Simulation summary

ωB97M-V//ωB97X-D3(BJ) gives the gas-phase dissociation AlH(vinyl)⁺ → AlH + C2H3⁺ (remark: not checked against measurements) a dissociation energy at 0 K of 4.15 eV. ωB97M-V//ωB97X-D3(BJ) gives the AuBr2⁻ + Br dissociation channel of isolated AuBr3⁻ (remark: not checked against measurements) a dissociation energy at 0 K of 0.93 eV. ωB97M-V//ωB97X-D3(BJ) predicts that SiHFClI⁺ → H⁺ + SiFClI in the gas phase (remark: not checked against measurements) has a dissociation energy at 0 K of 7.53 eV. ωB97M-V//ωB97X-D3(BJ) gives the gas-phase dissociation SiF2Cl⁺ → SiF2 + Cl⁺ (remark: not checked against measurements) a dissociation energy at 0 K of 7.01 eV. ωB97M-V//ωB97X-D3(BJ) gives the gas-phase dissociation WHF⁻ → WH + F⁻ (remark: not checked against measurements; a ground state's spin is unsure) a dissociation energy at 0 K of 3.63 eV. ωB97M-V//ωB97X-D3(BJ) predicts that the gas-phase dissociation Hacnac⁺ → CH3C(O)CHC(CH3)NH⁺ (rearranged) + CH3 (parent molecule: 4-methylamino-3-penten-2-one) (remark: not checked against measurements) has a dissociation energy at 0 K of 3.31 eV. ωB97M-V//ωB97X-D3(BJ) gives the gas-phase dissociation SnH2Br2⁺ → SnHBr2 + H⁺ (remark: not checked against measurements) a dissociation energy at 0 K of 6.51 eV. ωB97M-V//ωB97X-D3(BJ) predicts that the gas-phase dissociation SiH2MeCl⁻ → SiHMeCl⁻ + H (remark: not checked against measurements; the ion is at best metastable) has a dissociation energy at 0 K of 1.66 eV.